Compound	Space group	Method	Formation energy from the elements [eV atom⁻¹]
RhRuZrY4N	Cc	r²SCAN	-0.85
PbPtTi	F-43m	r²SCAN	-0.62
Re2C	R3m	vdW-DF-cx	0.01
VAgO3	R3c	r²SCAN	-1.76
Mg6Sc2N	R-3m	r²SCAN	-0.47
LiGaMo4O8	F-43m	r²SCAN	-1.90
Hf3NH2	R-3m	PBEsol	-0.99
Pt4SeS3	P2	r²SCAN	-0.46